{"formula": "ZrSn₃SSe₇", "sg": "P3m1, trigonal", "xc": "r2SCAN+D3(BJ)", "remark": "doubtful", "lattice constant c [angstrom]": 24.69}
{"formula": "TiTaCr₄", "sg": "F4̄3m, cubic", "xc": "SOGGA", "cell volume per atom [A^3/atom]": 13}